{"formula": "Sr2HfZrO6", "sg": "I4/m, tetragonal", "xc": "BLYP", "remark": "doubtful: it includes the strain energy of another functional's geometry", "formation energy [eV/atom]": -3.5}
{"formula": "FeB", "sg": "Pnma", "case": "-1% biaxial strain in the (010) plane", "xc": "GGA-PBEsol", "d_max from Fe to its first coordination shell [Å]": 2.121, "lattice strain perpendicular to the (010) planes [%]": 1.245}
{"formula": "Ge2STe", "sg": "Pm, monoclinic", "case": "under biaxial strain of +2% in the (001) plane", "xc": "GGA-PBE", "cell volume per atom [Å^3/atom]": 27}
{"formula": "MgZnGe2O6", "sg": "R3", "case": "+1% biaxial strain in the (0001) plane", "xc": "MACE-MPA-0 (machine-learned potential)", "cell volume per atom [Å^3/atom]": 10}
{"formula": "NaSnNbBiO6", "sg": "F-43m, cubic", "xc": "r²SCAN", "cell volume per atom [Å^3/atom]": 14}
{"formula": "BaPbNb2O6", "sg": "P4/mmm, tetragonal", "xc": "MACE-MPA-0 (machine-learned potential)", "isotropic shear modulus μ (Hill approximation) [GPa]": 56.62, "VRH Young's modulus [GPa]": 152.6, "C11 [GPa]": 285.8, "C12 [GPa]": 110.2, "C13 [GPa]": 114.4, "C33 [GPa]": 257.8}
{"formula": "hexagonal GaP", "case": "biaxially strained by -1.5% in the (0001) plane, cell otherwise fixed", "xc": "TASK", "effective mass of electrons [mₑ]": 0.33, "observed": "GaP (F-43m): electron mass = 0.25 m_e (n-type, cyclotron mass, B along [100], pulsed-field cyclotron resonance)"}
{"formula": "GeSi8C3", "sg": "Cm, monoclinic", "case": "-1% uniaxial deformation along [001]", "xc": "GGA-PBE", "d_max from C to its first coordination shell [Å]": 2.009}
{"formula": "Ni7Al2Ga2", "sg": "P-6m2", "xc": "PET-OMat-S (machine-learned potential)", "cell volume per atom [Å^3/atom]": 12}
{"formula": "Cd2SSe", "sg": "P3m1, trigonal", "case": "in the unit cell of Hg2SSe", "xc": "GGA-PBE", "incompressibility [GPa]": 41}
{"formula": "CrMoN2", "sg": "Pmm2", "case": "+2% biaxial strain in the (001) plane", "xc": "GGA-PBE", "cell volume per atom [Å^3/atom]": 9}
{"formula": "hcp Pd", "sg": "P63/mmc", "case": "-1% biaxial strain in the (10-10) plane", "xc": "GGA-PBE", "remark": "doubtful", "⟨vF⟩ [10⁵ m/s]": 2.328}